Simulation summary

At the r²SCAN+SOC level, a (010)-oriented surface of AsPVW (Pmn2₁, #31) (11.4 Å thin film) shows an average DOS within approximately ±0.2 eV of the Fermi level of 0.511 states/eV per atom. At the DFT-HSE06 level, Pd3Ag (Pm-3m) shows an average DOS within approximately ±0.2 eV of the Fermi level of 0.761 states/eV per atom. At the DFT-r2SCAN level, a (110)-oriented surface of AgAl₃Ni₂ (P4/mmm, #123) (4.1 Å thin film) (remark: doubtful) shows an average DOS within approximately ±0.2 eV of the Fermi level of 0.499 states/eV per atom. At the DFT-r2SCAN level, a (010)-oriented surface of CoNi₂Te₂ (Ibam, #72) (10.4 Å thin film) shows an average DOS within approximately ±0.2 eV of the Fermi level of 0.688 states/eV per atom. At the DFT-PBEsol level, a slab cut parallel to the (100) plane of SnTe₅ (thickness ≈ 11 Å, S substituted for the outermost Te) shows an average DOS within approximately ±0.2 eV of the Fermi level of 0.455 states/eV per atom. At the DFT-r2SCAN level, a slab cut parallel to the (110) plane of FeNi (approximately 9 Å thick, {100} in cubic notation) shows an average DOS within approximately ±0.2 eV of the Fermi level of 0.726 states/eV per atom, an electron spin polarization in an energy window around EF of -63.02 % and a largest local magnetic moment (spin contribution) of 3.110 μB. At the DFT-HSE06 level, a slab cut parallel to the (100) plane of CoSnZn (roughly 10 angstroms thick, using the ordered phase's crystallographic axes, outermost cobalt atoms replaced by copper) (remark: doubtful: a missing or small moment may come from starting with too little spin, or none) shows an average DOS within approximately ±0.2 eV of the Fermi level of 0.385 states/eV per atom. At the DFT-PBEsol level, the (110) surface of MgYCu2 (Fm-3m) (9.3 Å film) shows an average DOS within approximately ±0.2 eV of the Fermi level of 0.797 states/eV per atom. According to DFT-PBEsol, a (11-20)-oriented surface of Au₂BaGa₂Hf (P-6m2, #187) (6.7 Å thin film) has an average DOS within approximately ±0.2 eV of the Fermi level of 0.615 states/eV per atom. When UAs (Fm-3m) is measured, the ordered moment is 2.2 μB (NaCl type, for U, low-temperature f1A magnetic phase, neutron diffraction). According to DFT-HSE06, UAs (Fm-3m) has an average DOS within approximately ±0.2 eV of the Fermi level of 0.834 states/eV per atom, an electron spin polarization in an energy window around EF of 71.32 % and a largest local magnetic moment (spin contribution) of 2.341 μB. According to SOGGA, the (110) surface of BaCaAu2 (P4/mmm) (10.6 Å film) (remark: doubtful) has an average DOS within approximately ±0.2 eV of the Fermi level of 0.666 states/eV per atom. At the BEEF-vdW level, a (110)-oriented surface of CaLa₂Mg (P4mm, #99) (10.4 Å thin film) shows an average DOS within approximately ±0.2 eV of the Fermi level of 1.393 states/eV per atom.